Calculated properties

formula, system, functional, remark, result
"AlN(0001), with NH2 on three in four of the top Al atoms and NH3 on the rest", "C atom (bonded to 3 H and C; one of 2 alike) of intact adsorbed AlMe2(OiPr), coverage 1.00 per nm²", r²SCAN ΔSCF on r²SCAN+rVV10 geometries, "its lab check passed, but had no case like this; the slab has an unscreened polarization field; the slab's own field lowers the top's lines by roughly 0.55 eV against the substrate's", C 1s XPS binding energy referred to the vacuum level of the surface before adsorption and calibrated to a single measured peak 288.82 eV
a-Si3N4 with 4.3 NH2 sites and 4.3 NH sites per nm² of surface, "C atom (in C2H4O; bonded to H, O and C, and to N of the surface) of reacted MeCHO (inserted into a surface Si-N bond), surface concentration Γ = 0.86 nm⁻²", HSE06 ΔSCF on r²SCAN+rVV10 geometries, "its lab check passed, but had no case like this; one small patch, and a learned potential made the glass; the surface is metastable, as it has a lower form; other products may be lower", C 1s XPS binding energy referred to the vacuum level of the surface before adsorption and calibrated to a single measured peak 291.16 eV
clean W(110), "C atom (in C8H22MoN4; bonded to 3 H and N; one of 5 alike) of reacted Mo(NMe2)4 (split into C8H22MoN4 (on W) and 2 × H (on W)), surface concentration Γ = 0.88 nm⁻²", r²SCAN ΔSCF on r²SCAN+rVV10 geometries, "its lab check passed, but had no case like this; other products may be lower", "EB(C 1s) (EF = 0, calibrated to one experimental line) 285.14 eV"
(0001)-oriented crystalline SiO2 (α-quartz) with 9.7 geminal surface hydroxyls per nm², "C atom (in CH2; bonded to 2 H, and to O and Si of the surface) of reacted CH2 (turned into CH3O (with OH from the slab, on Si)), surface concentration Γ = 0.70 nm⁻²", PBEsol ΔSCF on r²SCAN+rVV10 geometries, "its lab check passed, but had no case like this; other products may be lower", C 1s XPS binding energy referred to the vacuum level of the surface before adsorption and calibrated to a single measured peak 291.68 eV
clean m-HfO2(-111), "C atom (in C2H6N; bonded to 3 H and N; one of 2 alike) of the adsorbed product of the step HfCp(NMe2)3 → Hf(C5H5)(NMe2)2* + NMe2*, surface concentration Γ = 0.76 nm⁻²", r²SCAN ΔSCF on r²SCAN+rVV10 geometries, "its lab check passed, but had no case like this; the product may have lower forms", C 1s XPS binding energy referred to the vacuum level of the surface before adsorption and calibrated to a single measured peak 289.95 eV
(111) face of silicon in which each topmost atom carries one CH3, "C atom (in CO2; bonded to 2 O, and to C of the surface) of reacted CO2 (turned into C2H3O2 (with CH3 from the slab, on Si)), surface concentration Γ = 0.87 nm⁻²", PBEsol ΔSCF on r²SCAN+rVV10 geometries, "other products may be lower; less sure, as electrons probably drifted into a level that the hole pulls down", C 1s XPS binding energy referred to the vacuum level of the surface before adsorption and calibrated to a single measured peak 291.90 eV
clean Mo(110), "C atom (bonded to 2 H and 2 C; one of 2 alike) of intact adsorbed (benzene)(1,3-cyclohexadiene)ruthenium, surface concentration Γ = 0.89 nm⁻²", r²SCAN ΔSCF on r²SCAN+rVV10 geometries, "its lab check passed, but had no case like this; partly dissociated, with a bond stretched by over 18%; the hole is probably overscreened in this small cell; a charge-transfer final state, so the main line may lie higher", "EB(C 1s) (EF = 0, calibrated to one experimental line) 285.48 eV"
clean Cu(111), "C atom (in C6H6N; bonded to N and 2 C) of the adsorbed product of the step aniline → NHPh* + H* (aniline dissociates at a bond to H), surface concentration Γ = 1.14 nm⁻²", r²SCAN ΔSCF on r²SCAN+rVV10 geometries, "its lab check passed, but had no case like this; the product may have lower forms", "EB(C 1s) (EF = 0, calibrated to one experimental line) 285.37 eV"
clean Ru(0001), "C atom (bonded to 2 H and 2 C; one of 2 alike) of intact adsorbed tricarbonyl(1,3-cyclohexadiene)ruthenium, surface concentration Γ = 0.99 nm⁻²", PBEsol ΔSCF on r²SCAN+rVV10 geometries, "its lab check passed, but had no case like this; at best metastable, as a reacted form is lower; a charge-transfer final state, so the main line may lie higher", "EB(C 1s) (EF = 0, calibrated to one experimental line) 284.73 eV"
a-Al2O3 functionalized with OH at 7.2 groups/nm², "C atom (bonded to 2 H, C and Al; C-C 1.54 Å, C-Al 1.99 Å; one of 2 alike) of intact adsorbed AlEt3, surface concentration Γ = 0.90 nm⁻²", HSE06 ΔSCF on r²SCAN+rVV10 geometries, "its lab check passed, but had no case like this; one small patch, and a learned potential made the glass; the surface is metastable, as it has a lower form", C 1s XPS binding energy referred to the vacuum level of the surface before adsorption and calibrated to a single measured peak 287.88 eV
clean RuAl(110), "C atom (in C4H4S; bonded to H and 2 C, and to Ru of the surface) of reacted thiophene (rearranged), surface concentration Γ = 1.00 nm⁻²", RPBE ΔSCF on r²SCAN+rVV10 geometries, "its lab check passed, but had no case like this; other products may be lower", "EB(C 1s) (EF = 0, calibrated to one experimental line) 284.36 eV"
bare amorphous InGaZnO4, "C atom (in C2H8NSi; bonded to 3 H and N; C-N 1.50 Å) of reacted SiH3(NMe2) (split into C2H8NSi (on O and Zn) and H (on Ga)), coverage 0.86 per nm²", r²SCAN ΔSCF on r²SCAN+rVV10 geometries, "its lab check passed, but had no case like this; one small patch, and a learned potential made the glass; other products may be lower", C 1s XPS binding energy referred to the vacuum level of the surface before adsorption and calibrated to a single measured peak 291.84 eV
gaseous bis(tert-butylimido)bis(dimethylamido)tungsten (W(NtBu)2(NMe2)2), "C atom (bonded to 3 H and N; one of 4 alike), isolated molecule", PBEsol ΔSCF on r²SCAN+rVV10 geometries, "its lab check passed, but lacked some of these elements", "C 1s binding energy (referenced to the vacuum level, calibrated to one measured line) 290.83 eV; ΔBE(C 1s) vs. gas-phase CH4 (reference C bonded to 4 H) -0.01 eV"
gaseous imidazole, "C atom (bonded to H and 2 N), single molecule in vacuum", RPBE ΔSCF on r²SCAN+rVV10 geometries, -, "C 1s binding energy (referenced to the vacuum level, calibrated to one measured line) 291.78 eV; ΔBE(C 1s) vs. gas-phase CH4 (reference C bonded to 4 H) 0.94 eV"
adsorbate-free (111) surface of CoSi2 with Si/Co/Si as its top three atomic layers, "C atom (in C2H5; bonded to 3 H and C) of reacted GaEt3 (split into C4H10Ga (on Co and Si) and C2H5 (on Si)), surface concentration Γ = 0.91 nm⁻²", r²SCAN ΔSCF on r²SCAN+rVV10 geometries, "its lab check passed, but had no case like this; other products may be lower", "EB(C 1s) (EF = 0, calibrated to one experimental line) 283.88 eV"
clean TiN(100), "C atom (bonded to H, C and N; 4.3 Å above the adsorbate-free surface's top heavy atom) of intact adsorbed imidazole, surface concentration Γ = 0.86 nm⁻²", PBEsol ΔSCF on r²SCAN+rVV10 geometries, "its lab check passed, but had no case like this; the hole is probably overscreened in this small cell; a charge-transfer final state, so the main line may lie higher", "EB(C 1s) (EF = 0, calibrated to one experimental line) 286.51 eV"